Calculated properties

## monoclinic IrNb$_3$S$_8$ in C2/m
r2SCAN+rVV10 results
ρλ product along the least favorable axis: 170 ×10⁻¹⁶ Ω m²

## tetragonal MgHfGa$_6$ in P4/mmm
r2SCAN results
ρλ product along the least favorable axis: 12.2 ×10⁻¹⁶ Ω m²